Computed values

Al₂InPSb₂ [Imm2, #44] by mTASK -> calculated bandgap 1.8 eV
Bi₂Po₃, freestanding sheet, bilayer, parallel stacking, Po over Po by HSE06+D3 -> calculated bandgap 0.5 eV
BSe, freestanding sheet, parallel-stacked bilayer, Se on top of B by MS-B86bl -> calculated bandgap 2.7 eV
CoMn₃ [Pmmn, #59] by HSE12 -> calculated bandgap 0.0 eV
CoGe₂ [I4/mcm, #140] by PBEsol+DMFT -> calculated bandgap 0.0 eV [observed: CoGe2 (phase not stated): band gap = 0 eV (metallic, no gap)]
Mg2YLuAu4Zn4 [P2/m], 1 + 1 superlattice by PBEsol -> calculated bandgap 0.0 eV
chalcopyrite CuGaS₂ [I4̄2d, #122] by r2SCAN -> calculated bandgap 1.3 eV [observed: band gap = 2.4 eV (chalcopyrite, direct)]
VCrPt2 [P4/mmm], 3 + 3 superlattice by PBEsol+DMFT -> calculated bandgap 0.0 eV